First-principles data

(101)-oriented α-cristobalite SiO2 with surface concentrations of 2.4 × 10¹⁴ OSi(CH3)3/cm² and 2.4 × 10¹⁴ OH/cm², C atom (in C10H10Ni; bonded to H and 2 C, and to C of the surface) of reacted NiCp2 (turned into C11H13Ni (with CH3 from the slab, on Si)), 0.61 nm⁻² coverage
functional: r2SCAN ΔSCF on r2SCAN+rVV10 geometries
remark: its lab check passed, but had no case like this; one of several forms of this termination; other products may be lower
EB(C 1s) (adsorbate-free surface E_vac = 0, calibrated to one experimental line): 289.50 eV